Simulation summary

We ran r2SCAN on the Ni dopant at a twin boundary on the (213̄1) plane of hcp ruthenium (1.07 solute atoms per nm²) (remark: this method missed its lab check) and found that its segregation energy from its most stable site in bulk Ru (negative if bound) (most stable site) is -0.58 eV.